Calculated properties

| Compound | System | Functional | Remark | Shortest Al–O bond [angstrom] | Al-O bond length (max) [angstrom] | Al(surface)-O(adsorbate) bond distance [angstrom] |
|---|---|---|---|---|---|---|
| bare α-Al2O3(0001) | surface Al atom (bonded to 3 O, and to O of the adsorbate; 0.5 Å above the adsorbate-free surface's top heavy atom) beside reacted EtCOOH (split into C3H5O2 (on Al) and H (on O)), coverage 0.73 per nm² | r2SCAN+rVV10 | other products may be lower | 1.71 | 1.83 | 1.79 |